DFT results

According to r2SCAN + T-matrix and Boltzmann transport, the Cu_Si defect in beta-silicon carbide (charge state 0, 3 unpaired spins, defect concentration 1e20 cm⁻³) (remark: this method missed its lab check; leaves out scattering by the defect's spin or reorientation) has a mean phonon-defect scattering rate (2 THz) of 0.24 ns⁻¹, a mean phonon-defect scattering rate (3 THz) of 1.9 ns⁻¹, a mean phonon-defect scattering rate (4 THz) of 17 ns⁻¹, a mean phonon-defect scattering rate (6 THz) of 180 ns⁻¹, a mean phonon-defect scattering rate (8 THz) of 70 ns⁻¹ and a mean phonon-defect scattering rate (12 THz) of 98 ns⁻¹.

According to PBEsol (partly with r2SCAN force constants) + T-matrix and Boltzmann transport, Al on Ga's site in ZnInGaO4 in R3m (ordered model, neutral, 1e20 defects/cm³) (remark: the same calculation in r2SCAN missed its lab check; the real, disordered material conducts heat much less well) has a mean phonon-defect scattering rate (0.5 THz) of 0.0031 ns⁻¹, a mean phonon-defect scattering rate (1 THz) of 0.049 ns⁻¹, a mean phonon-defect scattering rate (1.5 THz) of 0.26 ns⁻¹, a mean phonon-defect scattering rate (2 THz) of 0.84 ns⁻¹, a mean phonon-defect scattering rate (3 THz) of 4.9 ns⁻¹ and a mean phonon-defect scattering rate (4 THz) of 6.3 ns⁻¹.

According to r2SCAN + T-matrix and Boltzmann transport, the oxygen monovacancy (V_O) in β-gallium oxide in C2/m (O_3c site (2 oct. Ga nearest neighbors), charge-neutral, defect conc. 1E20/cm³) (remark: this method missed its lab check; a lower structure may have been missed; this charge state may not be the stable one) has a mean phonon-defect scattering rate (1.5 THz) of 190 ns⁻¹, a mean phonon-defect scattering rate (2 THz) of 26 ns⁻¹, a mean phonon-defect scattering rate (3 THz) of 20 ns⁻¹, a mean phonon-defect scattering rate (4 THz) of 47 ns⁻¹ and a mean phonon-defect scattering rate (6 THz) of 53 ns⁻¹.

According to PBEsol (partly with r2SCAN force constants) + T-matrix and Boltzmann transport, the Ni_Al defect in α-alumina in R-3c (q = +1, n_def = 1 × 10²⁰ cm⁻³, no scattering by free carriers) (remark: the same calculation in r2SCAN missed its lab check on dopants that give free carriers; the defect's scattering is probably a little low) has a mean phonon-defect scattering rate (2 THz) of 0.25 ns⁻¹, a mean phonon-defect scattering rate (3 THz) of 1.4 ns⁻¹, a mean phonon-defect scattering rate (4 THz) of 5.4 ns⁻¹, a mean phonon-defect scattering rate (6 THz) of 45 ns⁻¹, a mean phonon-defect scattering rate (8 THz) of 60 ns⁻¹ and a mean phonon-defect scattering rate (12 THz) of 72 ns⁻¹.

According to HSE06 (partly with r2SCAN force constants) + T-matrix and Boltzmann transport, the As_i defect in zinc blende boron phosphide (q = -1, n_def = 1 × 10²⁰ cm⁻³, no scattering by free carriers) (remark: the same calculation in r2SCAN missed its lab check on dopants that give free carriers; from a small supercell, whose images affect the defect strongly) has a mean phonon-defect scattering rate (1.5 THz) of 0.35 ns⁻¹, a mean phonon-defect scattering rate (2 THz) of 1.3 ns⁻¹, a mean phonon-defect scattering rate (3 THz) of 13 ns⁻¹, a mean phonon-defect scattering rate (4 THz) of 250 ns⁻¹, a mean phonon-defect scattering rate (6 THz) of 170 ns⁻¹ and a mean phonon-defect scattering rate (8 THz) of 150 ns⁻¹.